First-principles data

| compound | symmetry | method | result |
|---|---|---|---|
| KP$_4$N$_7$ | Pnma, no. 62 | r²SCAN shifted to the HSE06 gap | static refractive index n(0) 1.93; electronic contribution to the dielectric constant 3.74; refractive index n (λ = 589 nm) 1.96; long-wavelength birefringence 0.038; Δn at 589 nm 0.041; Abbe number (ν$_d$) 48 |
| ordered TiSe$_{0.5}$S$_{1.5}$ | R-3m, no. 166 | HSE06 | calculated E$_{gap}$ 0.2 eV |